Calculated properties

With PET-MAD-S 1.6+D3(BJ) (machine-learned potential), we obtain for ZrHfTi2O8 (Pm) a volume of 18.7 Å³/atom.
Calculations on an As-for-S substitution (site 4 of 5) in a sheet of Nb2W2MoS10 (niobium tungsten molybdenum sulfide) (1/20 substitution) with LDA (remark: doubtful: it includes the strain energy of another functional's geometry) yield a substitution energy of 2.59 eV.
Calculations on a neutral S vacancy in anhydrite (CaSO4) (Cmcm) (36-atom cell) with PBE+D3 yield a net spin moment of the cell of 6 μB and a largest spin moment on one atom of 1.339 μB.
With LDA, we obtain for a N-for-C substitution in Si2CO6 (C2) (1/4 substitution) (remark: doubtful) a net spin moment of the cell of 1 μB.
Calculations on a sheet of InBi2SbTe6 (Cm) (2 monolayers) with PBE+D3(BJ) yield a cleavage energy of 0.46 J/m2.
Calculations on a neutral Li interstitial defect in alpha-CdP2 (24-atom simulation cell, P-rich chemical potentials) with PBE+D3(BJ) (remark: doubtful: it includes the strain energy of another functional's geometry) yield a formation energy of 0.03 eV.
With PBEsol, we obtain for MgCd5S6 (magnesium cadmium sulfide) (P31m) a volume of 24.4 Å³/atom.
With PBE0, we obtain for BiSbSe3 (R3m) a calculated widest gap near the Fermi level of 1.172 eV and a calculated gap between filled and empty levels of 1.172 eV.
With r2SCAN, we obtain for the β-Si3N4 (0001) surface (7.3 Å thick film) an electron affinity of 3.65 eV. Measurements on Si3N4 (amorphous) find an electron affinity of 2.1 eV.
Calculations on a neutral Al-on-Ga antisite in a sheet of ordered Ga0.5Al0.5Te (with -0.8% equibiaxial in-plane strain applied to a 36-atom cell) with PBEsol yield a height between the outermost atoms of 5.140 Å, a mean outward shift of the defect site's first shell of neighbours of 0.021 Å and a largest shift of a host atom of 0.043 Å.
Calculations on the ordered Ge0.25Si0.75 (001) surface (C2/m) (H-passivated thin film, t = 13.4 Å) with HSE06@PBE yield an ionization potential of 5.09 eV.
With MS2, we obtain for N substituting for O (site 3 of 4) in LaB2O4Cl (P-1) (1 in 16) a net spin moment of the cell of 1 μB and a largest spin moment on one atom of 0.569 μB.
With HSE06+D3(BJ), we obtain for BiSb3Se3Te3 (Cm) (remark: doubtful: the step to a band edge, which was taken from another method's bands, may not hold here) a calculated gap between filled and empty levels of 0.000 eV.
With r2SCAN, we obtain for the Sb2AsS2 (110) surface (C2/m) (3.7 Å thick film) an ionization potential of 5.03 eV.
With PBE, we obtain for the (11-20) facet of ScGaAlN3 (scandium gallium aluminum nitride) (P3m1) (9.2 Å thick film) an electron affinity of 3.26 eV.
Calculations on the (110) facet of AlN (aluminum nitride) (F-43m) (4.6 Å thick film) with PBEsol yield an ionization potential of 5.22 eV. Experimentally, AlN (P63mc) has an ionisation energy of 9.5 eV (air-exposed epitaxial film, unchanged after sputter and anneal, synchrotron ARUPS).
With PET-OMAD-S (machine-learned potential), we obtain for a sheet of Hf3SnS4Se2Te2 a formation energy of -1.04 eV/atom.
With PBEsol, we obtain for the AgLi3Cl3Br (100) surface (I4mm) (12.9 Å thick film) an electron affinity of 3.12 eV.
Calculations on a sheet of GeSSe (P2/m) (3 monolayers) with PBE+D3(BJ) (remark: doubtful) yield a density of states within about 0.2 eV of the Fermi level of 0.128 states/eV per atom.
Calculations on Mg5In intermetallic (P-62m) with PET-OMAD-S (machine-learned potential) yield a volume of 22.2 Å³/atom.
Calculations on an Al-for-Si substitution (site 1 of 2) in ScSi2TaO8 (I-4m2) (x_Al = 16.7%) with PBE (remark: doubtful: the moment doesn't fit the electron count, so bands are partly filled on this k-mesh) yield a net spin moment of the cell of 0.777 μB and a largest spin moment on one atom of 0.105 μB.
Calculations on the (010) surface of TiSiO4 (Cmmm) (9.4 Å film) with vdW-DF-cx yield an electron affinity of 6.74 eV.
With PBE0@PBE, we obtain for the (001) facet of SnS2 (tin sulfide) (Fd-3m) (7.9 Å thick film) a calculated smallest direct gap of 2.563 eV. As measured, bulk SnS2 (CdI2 type, P-3m1) has a smallest direct gap of 2.88 eV (single crystal, forbidden direct transitions, optical absorption).
Calculations on Cs3RbAu7Sn2 intermetallic (R3m) with PET-OMat-S (machine-learned potential) yield a formation energy of -0.39 eV/atom.